{"formula": "wurtzite aluminum nitride", "case": "P substitutional on Al (P_Al), charge -3, spin 1/2, about C1 symmetry, nucleus: P with 1 N at 1.81 Å and 3 Al at 2.43 to 2.55 Å, part of the defect and with the most spin", "xc": "DFT-HSE06", "remark": "this charge is never the stable one", "net spin within the atom's Voronoi cell [electrons]": 0.519, "Ns↑ − Ns↓ in the atom's PAW sphere [electrons]": 0.024, "p-projected spin magnetization within the atom's PAW sphere [electrons]": 0.319, "Nd↑ − Nd↓ in the atom's PAW sphere [electrons]": 0.006}
{"formula": "AsH3 adsorbed on a β-Si3N4(0001) surface terminated with 6.0 NH2 nm⁻² and 6.0 NH nm⁻²", "case": "intact molecule, surface coverage 0.67 nm^-2", "xc": "HSE06-D3//r2SCAN+rVV10", "remark": "not checked against measurements", "ΔE_ads (negative means binding) [eV]": -0.33}
{"formula": "amorphous In-Zn oxide (In:Zn = 1:3)", "case": "O atom (bonded to 4 Zn; 2.74 Å from the defect) at interstitial H (charge -1; as H on metal; nearest metals Zn at 1.7 Å, Zn at 1.7 Å, In at 2.6 Å, Zn at 2.8 Å and Zn at 3.0 Å)", "xc": "LAK on r2SCAN geometries", "remark": "such values missed their lab check; a learned potential made the glass; usually not the lowest form at this charge; includes a lasting rearrangement of the glass", "¹⁷O quadrupole coupling constant (C_Q) [MHz]": -2.13}
{"formula": "bare Mo(110)", "case": "reaction Mo(MeCp)(CO)2(NO) → O* + C8H7MoNO2* (Mo(MeCp)(CO)2(NO) = dicarbonyl(methylcyclopentadienyl)(nitrosyl)molybdenum) at a full inhibitor layer of butanethiol (bound by BuSH → C4H9S* + ½ H2; 5.9 per nm²), less one molecule per cell,, 1.54 nm² cell", "xc": "optB88-vdW//r2SCAN+rVV10", "remark": "not checked against measurements; the inhibitors move aside, over an unknown barrier; the top may be a constrained point on the way into the layer", "transition-state energy relative to the separated reactants [eV]": 0.54, "change in transition-state energy on inhibition, inhibited minus uninhibited, most favourable site on each surface [eV]": 6.52}
{"formula": "ordered Hf0.5Zr0.5O2", "sg": "Pc, monoclinic", "case": "defect pair of interstitial O and a H interstitial (O_i–H_i), polar orthorhombic phase, Hf and Zr in alternate (001) planes, charge +1, on the O site with 2 Zr at 2.04 to 2.16 Å and 1 Hf at 2.13 Å, atom: O with 1 H at 0.97 Å, 2 Hf at 2.16 to 2.23 Å, 1 Zr at 2.39 Å and 1 O at 2.43 Å, 1.0 Å from the defect", "xc": "DFT-r2SCAN", "QTAIM atomic charge of O in the ground state [e]": -1.33, "change in O Bader charge relative to the perfect crystal [e]": -0.01}
{"formula": "single gas-phase pair of neutral N and Br atoms", "case": "lowest electronic state found, head-on collision, vs. center-of-mass energy", "xc": "scalar-relativistic MP2", "remark": "not checked against measurements", "r_min at 1 eV [Å]": 1.400, "r_min at 3 eV [Å]": 1.334, "r_min at 10 eV [Å]": 1.204, "r_min at 30 eV [Å]": 1.040, "r_min at 100 eV [Å]": 0.824, "r_min at 300 eV [Å]": 0.603}
{"formula": "RuCl3(ads) → RuCl2(ads) + Cl(ads) on the Ru(0001) surface", "xc": "r2SCAN+rVV10//rev-vdW-DF2", "remark": "the same calculation in rev-vdW-DF2 missed its lab check; no saddle, as the path falls straight to the products; the top lies below the separated reactants or products", "forward barrier on the proposed reaction coordinate, measured from the adsorbed reactant [eV]": -0.12}
{"formula": "H at the coincidence interface of Ir(111) with two sheets of graphene", "case": "one solute atom per 0.83 nm², matched at 13:16 surface cells, rotated by 13.9°, graphene strained by -0.5% and -0.5%", "xc": "r2SCAN+rVV10", "remark": "not checked against measurements; an idealized interface, with no sites tried inside the graphene", "segregation energy at the most stable site, relative to an interstitial site in bulk Ir (negative = favorable segregation) [eV]": -1.47}
{"formula": "5-layer stack of WSe2 in AbA CaC BcB CbC BcB stacking", "case": "stacking listed bottom to top, anions in uppercase", "xc": "rev-vdW-DF2 with spin-orbit coupling", "remark": "not checked against measurements", "valence band edge Ev(K) relative to the vacuum above the top surface [eV]": -4.979, "projected weight of the highest-energy valence band state on layer 1 from the bottom [%]": 99, "projected weight of the highest-energy valence band state on layer 2 from the bottom [%]": 1, "projected weight of the highest-energy valence band state on layer 3 from the bottom [%]": 0.00, "projected weight of the highest-energy valence band state on layer 4 from the bottom [%]": 0.00, "projected weight of the highest-energy valence band state on layer 5 from the bottom [%]": 0.00}
{"formula": "gaseous Ir(OH)", "case": "name: hydroxoiridium", "xc": "ωB97M-V//ωB97X-D3(BJ)", "remark": "a ground state's spin is unsure; not a one-electron transition, so may not be a spectrum's first strong band", "energy of the optimised anion relative to the vertically formed anion [eV]": -0.08}
{"formula": "reaction cyclo[C(CH2CH3)(SiH)CHCHCHCH]* → (EtCp)* + SiH* on Ni/Si-terminated NiSi(010) (axes b < a < c)", "xc": "r2SCAN+rVV10//rev-vdW-DF2", "remark": "the same calculation in rev-vdW-DF2 missed its lab check", "transition-state energy relative to the adsorbed reactant [eV]": 0.85}
{"formula": "amorphous SiO2 with a surface Si-CH3 density of 4.1 nm⁻²", "case": "etch step (*O)2Si(CH3)2 + HF(g) + HF(g) → (*O)SiF(CH3)2 + *OH + HF(g) (HF breaking the Si-O back bond, with a second HF as the proton's relay), Si center, neighbors before reaction O (1.64 Å), O (1.65 Å), C (1.84 Å) and C (1.85 Å), scission of the 1.65 Å bond, 1.45 nm² cell", "xc": "rev-vdW-DF2//r2SCAN+rVV10", "remark": "not checked against measurements; one patch of a glass that a learned potential made; one site of one small amorphous model", "simultaneous adsorption energy of both reactant molecules (below zero when bound) [eV]": -0.88, "ΔE_rxn (separated reactants → separated products, best site found) [eV]": -1.27}
{"formula": "MoOCl4 adsorbed on Si-terminated t-MoSi2(112)", "xc": "detailed balance with unit sticking on RPBE//rev-vdW-DF2", "remark": "the same calculation in rev-vdW-DF2 missed its lab check on binding energies; the surface itself rearranges", "base-10 logarithm of the desorption rate constant in s⁻¹ at 200 °C": 1.5, "base-10 logarithm of the desorption rate constant in s⁻¹ at 300 °C": 4.2, "base-10 logarithm of the desorption rate constant in s⁻¹ at 400 °C": 6.0}
{"formula": "oxygen vacancy in low-density amorphous InGaZnO4 (4.75 g/cm³)", "xc": "DD-PBE0", "remark": "a learned potential made the glass; not checked against measurements", "SD of the (+2/0) CTL over sites [eV]": 0.46, "standard deviation of the (+2/0) charge transition level over sites, after any downhill hop in each charge state [eV]": 0.32, "σ of ε(+2/0) over sites, both charges on the same site [eV]": 0.40}
{"formula": "clean W(110)", "case": "reaction WCl5 → WCl4* + Cl* at a full inhibitor layer of aniline (bound by aniline → C6H6N* + ½ H2; 2.0 per nm²), A = 1.48 nm² per cell", "xc": "rev-vdW-DF2//r2SCAN+rVV10", "remark": "not checked against measurements; the inhibitors move aside, over an unknown barrier", "ΔE_rxn (separated reactants → adsorbed products) [eV]": -4.37}
{"formula": "gas-phase dissociative attachment (e + Ti(GeH3)Cl3 → GeH3⁻ + TiCl3)", "xc": "PBE0-D3(BJ)//ωB97X-D3(BJ)", "remark": "not checked against measurements", "0 K thermochemical limit for the reaction [eV]": 0.01}
{"formula": "Cl substituting for Cu at the metastable form of the Σ5 (310)[001] symmetric tilt grain boundary in θ-CuAl2", "case": "substituting on the most compressed Cu site, one solute atom per 0.91 nm²", "xc": "DFT-r2SCAN", "remark": "not checked against measurements; a lower structure may exist; the solute relaxes over 1 Å off that site", "energy of the segregated solute minus that of the solute on a substitutional site in bulk CuAl2 [eV]": -0.57}
{"formula": "one Zr atom on free-standing monolayer 1H-WS2 with one S vacancy in the upper face", "case": "where it lands from above", "xc": "r2SCAN+rVV10", "QTAIM charge of Zr [e]": 1.33, "atomic moment of zirconium by Hirshfeld analysis [μ_B]": 0.00, "total magnetisation [μ_B]": 0, "shortest Zr-W distance [Å]": 2.74}
{"formula": "F interstitial in an amorphous In-Ga mixed oxide (In:Ga = 1:2 by moles of metal)", "case": "net charge -1, twofold-coordinated fluoride, F–Ga distances 2.01 and 2.05 Å", "xc": "DFT-r2SCAN", "remark": "a learned potential made the glass", "harmonic wavenumber of the highest localised defect vibration (host immobilised) [cm⁻¹]": 373, "atoms-in-molecules (AIM) charge on that fluorine atom [e]": -0.81}
{"formula": "LiTaO3", "sg": "R3c", "case": "LiNbO3-type structure, in uniaxial strain normal to (10-10), lateral lattice held", "xc": "DFT-r2SCAN", "Li-O bond length (most elongated bond of this type) under a tensile strain of 0% [Å]": 2.034, "Li-O bond length (most elongated bond of this type) under a tensile strain of 1.2% [Å]": 2.059, "Li-O bond length (most elongated bond of this type) under a tensile strain of 3% [Å]": 2.101, "Li-O bond length (most elongated bond of this type) under a tensile strain of 6% [Å]": 2.201, "Li-O bond length (most elongated bond of this type) under a tensile strain of 7.5% [Å]": 2.287, "Li-O bond length (most elongated bond of this type) under a tensile strain of 8.1% [Å]": 2.357}
{"formula": "α-AlF3(01-12), 5c site", "case": "reaction AlCl2* + F* + SiCl4(g) → AlCl3* + SiFCl3(g) at a top Al atom (originally bonded to 5 F), surface area of 1.92 nm² per cell", "xc": "ωB97M-V//r2SCAN+rVV10", "remark": "not checked against measurements; a state may be metastable", "energy change on ligand uptake [eV]": 1.16}
{"formula": "c-silicon", "case": "Vac_Si-mediated Sn_Si diffusion, path: the lowest for long-range travel, charge -1", "xc": "DFT-PBEsol", "migration energy ΔEm [eV]": 1.15}
{"formula": "elementary step PH3* + * → PH2* + H* on RuAl(100) with Al termination", "xc": "optB88-vdW//rev-vdW-DF2", "remark": "the same calculation in rev-vdW-DF2 missed its lab check; further bonds break past the saddle", "transition-state energy relative to the adsorbed reactant [eV]": 0.59, "energy of the activated complex relative to the reactant in the gas phase [eV]": -0.03}
{"formula": "surface-bound Ta[N(CH3)2]5 on Al3Ta(110) with aluminum termination", "xc": "RPBE//rev-vdW-DF2", "remark": "the same calculation in rev-vdW-DF2 missed its lab check", "binding energy to the surface (negative if bound) [eV]": 0.44, "formation energy w.r.t. Ta(s) + CH4(g) + NH3(g) + H2(g) [eV]": 11.87}
{"formula": "wurtzite CoO(0001) with 5.7 bridging OH per nm² (a model of cobalt's native oxide)", "case": "reaction O-H* + SiMe3(NMe2) → O-SiMe3* + HNMe2 (SiMe3(NMe2) = (dimethylamino)trimethylsilane), 1.40 nm² cell, gas at 10 Pa", "xc": "transition-state theory on r2SCAN+rVV10", "remark": "this method missed its lab check on sticking probabilities; a lower path may exist; the saddle may be that of another motion; with estimated vibrations", "log10(r_net / s⁻¹) per site at 150 °C, competing reactions neglected": -4.2, "log10(r_net / s⁻¹) per site at 250 °C, competing reactions neglected": -3.8, "log10(r_net / s⁻¹) per site at 350 °C, competing reactions neglected": -3.6, "log10(r_net / s⁻¹) per site at 450 °C, competing reactions neglected": -3.4}
{"formula": "β-gallium oxide", "case": "O vacancy defect (Vac_O), O site type: 3 × Ga at mean 1.91 Å, spin polarization 0 μB at q = +2 and 1 μB at q = +1, metastable minimum used for q = +2", "xc": "DD-r2SCAN", "remark": "one charge is never the lowest (negative U); one vibration describes it poorly; the host also self-traps holes; such barriers missed their lab check, and real ones can be far lower", "classical hole capture barrier at charge +1 from the configuration coordinate diagram [eV]": 0.96}
{"formula": "wurtzite GaN with Ca on 8.33% of the cation sites and Ge on 8.33% of the cation sites", "case": "stress-free, one quasi-random Ga40Ca4Ge4N48 cell", "xc": "r2SCAN+rVV10", "N effective coordination number": 3.8, "mean bond length around N [Å]": 1.947}
{"formula": "magnesium- and tin-codoped wurtzite AlN, with 8.33% and 8.33% of cation sites occupied, respectively", "case": "fully relaxed, single Al40Mg4Sn4N48 SQS", "xc": "r2SCAN+rVV10", "remark": "not checked against measurements", "unit-cell parameter a [Å]": 3.157, "unit-cell edge c [Å]": 5.045}
{"formula": "coplanar W_S–V_S defect pair in 2D 2H-WS2 (free-standing monolayer)", "xc": "rev-vdW-DF2", "remark": "such values missed their lab check", "transition level ε(+/0) measured from the VBM [eV]": 0.22, "transition level ε(+/0) measured down from the CBM [eV]": 1.64, "vacuum-aligned ε(+1/0) [eV]": -5.71, "transition level ε(0/−) measured from the VBM [eV]": 1.57, "transition level ε(0/−) measured down from the CBM [eV]": 0.29, "vacuum-aligned ε(0/-1) [eV]": -4.35}
{"formula": "dissociative electron attachment to gas-phase SiCl2(NH2) yielding Cl⁻ and SiCl(NH2)", "xc": "PBE0-D3(BJ)//ωB97X-D3(BJ)", "remark": "not checked against measurements", "0 K thermochemical limit for the reaction [eV]": -0.66}
{"formula": "CH3Cl* on Al/Sc-terminated Al3Sc(111)", "xc": "RPBE//rev-vdW-DF2", "remark": "the same calculation in rev-vdW-DF2 missed its lab check", "binding energy to the surface (negative if bound) [eV]": -0.10, "formation energy w.r.t. CH4(g) + HCl(g) + H2(g) [eV]": 0.83}
{"formula": "decomposition of chemisorbed or physisorbed SiClI2 to surface-bound SiI2 and Cl on Co/Si-terminated CoSi(100)", "xc": "optB88-vdW//rev-vdW-DF2", "remark": "not checked against measurements", "ΔEr (each adsorbed species calculated separately) [eV]": -0.08}